With HSE06+D3(BJ), we obtain for an O vacancy near the interface of amorphous Al2O3 on monolayer MoS2 (site in the amorphous Al2O3 film, 6.3 Å off interface 2, CN = 3 (Al)) (remark: one site in one model; one charge is only metastable; includes a wider rearrangement of the stack; not converged with the cell's size; an unsure charge correction; a lower structure may be missing; this method missed its lab check) a transition level above valence band of monolayer MoS2 (+2/+1) of 4.67 eV, a transition level below conduction band of monolayer MoS2 (+2/+1) of -2.55 eV, a transition level above valence band of amorphous Al2O3 (+2/+1) of 5.51 eV and a transition level below conduction band of amorphous Al2O3 (+2/+1) of -0.07 eV.